Task: estimate the r2SCAN+U+rVV10 result for Ba2S3 in I41md.
Answer: ρ_calc 4.33 g/cc and E_hull (compound itself excluded from the hull) 39 meV/atom
Experimentally, it has a density of 4.13 g/cm³ (single crystal, X-ray density, X-ray diffraction).

Task: estimate the r²SCAN result for the palladium telluride PdTe₅ in P3̄m1, #164.
Answer: ρ_calc 7.19 g/cc, E_hull (compound itself excluded from the hull) 67 meV/atom, cohesive energy per atom 2.68 eV per atom and N(E_F) 0.39 per eV per atom

Q: What does HSE06 give for the lithium dysprosium tungsten oxide LiDyW₂O₈ in P2/c, #13?
A: The ρ_calc is 7.52 g/cc and the E_hull (compound itself excluded from the hull) is -3 meV/atom.

Q: What does r²SCAN give for NaZn(SO4)F in C2/c?
A: The ρ_calc is 3.65 g/cc, the E_hull (compound itself excluded from the hull) is -10 meV/atom and the cohesive energy per atom is 4.17 eV per atom.

Task: estimate the r2SCAN+rVV10 result for La₃B₂N₄ in Immm, #71.
Answer: ρ_calc 6.46 g/cc, E_hull (compound itself excluded from the hull) -19 meV/atom, cohesive energy per atom 6.52 eV per atom and N(E_F) 0.12 per eV per atom
As measured, La3B2N4 (Immm) has a density of 6.43 g/cm³ (orthorhombic, single crystal, calculated from X-ray cell, X-ray diffraction).

Task: estimate the r²SCAN result for the nickel niobium selenide NiNb₃Se₆ in P6₃22, #182.
Answer: ρ_calc 6.76 g/cc, E_hull (compound itself excluded from the hull) 6 meV/atom, cohesive energy per atom 4.84 eV per atom and N(E_F) 0.34 per eV per atom

Task: estimate the r²SCAN result for the calcium cadmium phosphide Ca₂CdP₂ in Cmc2₁, #36.
Answer: ρ_calc 3.56 g/cc, E_hull (compound itself excluded from the hull) -49 meV/atom and cohesive energy per atom 3.49 eV per atom

Task: estimate the r2SCAN+rVV10 result for In₃TeSe₃ in C2/m, #12.
Answer: ρ_calc 6.01 g/cc, E_hull (compound itself excluded from the hull) 31 meV/atom and cohesive energy per atom 3.23 eV per atom

Task: estimate the r²SCAN result for the neptunium plutonium oxide NpPu₆O₁₂ in R3̄, #148.
Answer: ρ_calc 10.92 g/cc, E_hull (compound itself excluded from the hull) -9 meV/atom, cohesive energy per atom 6.59 eV per atom and N(E_F) 1.11 per eV per atom

Q: What does r²SCAN give for the scandium molybdenum nitride Sc₅MoN₆ in C2/m, #12?
A: The ρ_calc is 5.05 g/cc and the E_hull (compound itself excluded from the hull) is 6 meV/atom.

Q: What does r2SCAN+rVV10 give for K2Pd2Sn in P-3m1?
A: The ρ_calc is 3.77 g/cc, the E_hull (compound itself excluded from the hull) is 32 meV/atom, the cohesive energy per atom is 3.15 eV per atom and the N(E_F) is 0.53 per eV per atom.

Task: estimate the r²SCAN result for the Mn-Ru compound Mn₃Ru in P4/mmm, #123.
Answer: ρ_calc 7.95 g/cc, E_hull (compound itself excluded from the hull) -90 meV/atom, cohesive energy per atom 4.15 eV per atom and N(E_F) 0.46 per eV per atom

Task: estimate the r²SCAN result for AlB2-type CrB₂.
Answer: ρ_calc 5.21 g/cc, E_hull (compound itself excluded from the hull) -12 meV/atom, cohesive energy per atom 5.64 eV per atom and N(E_F) 0.37 per eV per atom
In experiments on it, the density is 5.22 g/cm³ (pycnometry).

Task: estimate the r²SCAN result for the strontium lanthanum aluminum oxide SrLaAl₃O₇ in Cmm2, #35.
Answer: ρ_calc 4.27 g/cc, E_hull (compound itself excluded from the hull) 2 meV/atom and cohesive energy per atom 6.48 eV per atom

Task: estimate the r²SCAN result for the lithium tin selenide Li₂SnSe₃ in C2/m, #12.
Answer: ρ_calc 4.79 g/cc, E_hull (compound itself excluded from the hull) 32 meV/atom and cohesive energy per atom 3.26 eV per atom
In the lab, Li2SnSe3 (monoclinic) shows a density of 4.078 g/cm³ (single crystal, calculated from X-ray cell).

Q: What does r2SCAN+U give for MnGe(P₂O₇)₂ in P1, #1?
A: The ρ_calc is 3.33 g/cc and the E_hull (compound itself excluded from the hull) is 10 meV/atom.

Task: estimate the r²SCAN result for the scandium aluminum boride Sc₃AlB₄ in P6̄m2, #187.
Answer: ρ_calc 3.35 g/cc, E_hull (compound itself excluded from the hull) 67 meV/atom, cohesive energy per atom 5.79 eV per atom and N(E_F) 0.52 per eV per atom

Q: What does r2SCAN+rVV10 give for monoclinic As₂Se₃?
A: The ρ_calc is 4.91 g/cc, the E_hull (compound itself excluded from the hull) is -34 meV/atom and the cohesive energy per atom is 2.98 eV per atom.
In the lab, it shows a density of 4.85 g/cm³ (monoclinic, single crystal, 293 K). In the lab, As2Se3 (phase not stated) shows a cohesive energy of 2.93 eV per atom (heats of formation).

Task: estimate the r²SCAN result for Sr3In4Pb in Cmcm.
Answer: ρ_calc 6.10 g/cc, E_hull (compound itself excluded from the hull) 14 meV/atom, cohesive energy per atom 2.86 eV per atom and N(E_F) 0.19 per eV per atom

Task: estimate the r²SCAN result for the lanthanum tin oxide La₄Sn₂O in I4/mmm, #139.
Answer: ρ_calc 6.39 g/cc, E_hull (compound itself excluded from the hull) 34 meV/atom, cohesive energy per atom 5.07 eV per atom and N(E_F) 0.47 per eV per atom

Task: estimate the r²SCAN result for the calcium magnesium antimonide CaMgSb₂ in Pnma, #62.
Answer: ρ_calc 4.56 g/cc, E_hull (compound itself excluded from the hull) 50 meV/atom, cohesive energy per atom 3.00 eV per atom and N(E_F) 0.04 per eV per atom

Task: estimate the r²SCAN result for spinel ZnRh₂O₄.
Answer: ρ_calc 7.19 g/cc, E_hull (compound itself excluded from the hull) -38 meV/atom and cohesive energy per atom 4.51 eV per atom

Task: estimate the r2SCAN+rVV10 result for Sc2N in Fd-3m.
Answer: ρ_calc 3.65 g/cc, E_hull (compound itself excluded from the hull) 48 meV/atom, cohesive energy per atom 5.88 eV per atom and N(E_F) 0.69 per eV per atom

Q: What does r2SCAN+rVV10 give for NaSr₃SbO₆ in R3̄c, #167?
A: The ρ_calc is 5.29 g/cc, the E_hull (compound itself excluded from the hull) is -77 meV/atom and the cohesive energy per atom is 5.07 eV per atom.

Task: estimate the r2SCAN+rVV10 result for CuGaSeS in I2₁2₁2₁, #24.
Answer: ρ_calc 5.10 g/cc, E_hull (compound itself excluded from the hull) 8 meV/atom and cohesive energy per atom 3.86 eV per atom

Q: What does r²SCAN give for Y₂CTe in P6₃/mmc, #194?
A: The ρ_calc is 5.87 g/cc, the E_hull (compound itself excluded from the hull) is -31 meV/atom, the cohesive energy per atom is 5.62 eV per atom and the N(E_F) is 0.09 per eV per atom.

Task: estimate the r²SCAN result for the lithium mercury gallium sulfide LiHg₂GaS₄ in I4̄2m, #121.
Answer: ρ_calc 5.49 g/cc, E_hull (compound itself excluded from the hull) 21 meV/atom and cohesive energy per atom 2.84 eV per atom

Q: What does r2SCAN+rVV10 give for PaCl₄F in I4/m, #87?
A: The ρ_calc is 3.91 g/cc, the E_hull (compound itself excluded from the hull) is 23 meV/atom and the cohesive energy per atom is 4.68 eV per atom.

Q: What does HSE06+D3 give for Hg₅Te₄Se in R3m, #160?
A: The ρ_calc is 8.16 g/cc and the E_hull (compound itself excluded from the hull) is 10 meV/atom.

Task: estimate the r2SCAN+rVV10 result for the strontium niobium oxide Sr₁₄Nb₆O₂₉ in P1, #1.
Answer: ρ_calc 4.95 g/cc, E_hull (compound itself excluded from the hull) 60 meV/atom and cohesive energy per atom 6.23 eV per atom

Task: estimate the r²SCAN result for the yttrium aluminum oxide YAl₃O₆ in C2/c, #15.
Answer: ρ_calc 4.14 g/cc, E_hull (compound itself excluded from the hull) 42 meV/atom and cohesive energy per atom 6.64 eV per atom

Task: estimate the r2SCAN+rVV10 result for the indium tin telluride InSnTe₃ in R3̄, #148.
Answer: ρ_calc 6.05 g/cc, E_hull (compound itself excluded from the hull) 57 meV/atom and cohesive energy per atom 3.00 eV per atom